Q: What does DFT (r2SCAN) give for Zn3InPSe3 in R3m, No. 160?
A: The ion-clamped dielectric constant (r²SCAN) is 7.16.

Q: What does r2SCAN, harmonic give for AlOF in P-6m2?
A: The frequency of the lowest-lying optic mode at the Brillouin-zone centre (r²SCAN, imaginary taken as negative) is 285 cm-1, the largest vibrational wavenumber at the Brillouin-zone centre (r2SCAN, LO shift omitted) is 721 cm-1, the minimum r2SCAN phonon frequency at cell-doubling zone-boundary points (negative if imaginary) is 126 cm-1, the frequency of the leading phonon instability in r²SCAN (negative, 0 if no mode is unstable) is 0 cm-1, the ω_max (r2SCAN) is 922 cm-1 and the average phonon frequency (r2SCAN) is 445 cm-1.